Computed values

C substituting for Si at the metastable form of the coincidence interface of Si-terminated NiSi2(111) with N-terminated TiN(111), 1 solute per 0.88 nm², 7:12 surface unit cell match, twist angle 10.9°, TiN strain -2.8% and -2.8% by RPBE (remark: not checked against measurements; an idealized interface, with no sites tried inside the TiN; the clean interface may be only metastable; the solute relaxes over 1 Å off that site) → segregation energy from its most stable form, off the lattice sites beside an empty Si site, in bulk NiSi2 (negative if bound) (most stable site) -2.07 eV